DFT results

GGA-PBE gives Na2Li2Ta3NbO12 (space group R3) (remark: doubtful: it includes the strain energy of another functional's geometry) an energy of mixing from NaLiNb2O6 and NaLiTa2O6 in the R3 structure of 1.464 meV/atom.